First-principles data

1. KVCl6 (110) surface in F-43m, slab thickness = 10.2 Å: DFT-PBEsol electron affinity (EA) 6.32 eV
2. MgTl2Cl4 (001) surface in C2/m, slab thickness = 15.1 Å: vdW-DF-C09 electron affinity (EA) 2.59 eV
3. Ga2PSb in Cm, (010) surface, 8.2 Å film: DFT-r2SCAN electron affinity (EA) 3.97 eV
4. Cd2In2O5 (11-20) surface in R3m, slab thickness = 7.1 Å: DFT (LDA) electron affinity (EA) 5.51 eV
5. In5Cl3I2 (010) surface in C2/m, slab thickness = 9.5 Å: DFT-r2SCAN electron affinity (EA) 2.95 eV
6. RbNa2TaSe4 (100) surface in I-42m, slab thickness = 3.8 Å: DFT-PBEsol electron affinity (EA) 3.39 eV
7. In4NP3, (11-20) film, thickness ≈ 10 Å: vdW-DF3-opt1 electron affinity (EA) 4.77 eV
8. CdGa4Sb4S (11-20) surface in R3m, slab thickness = 6.4 Å: DFT-HSE06 electron affinity (EA) 4.26 eV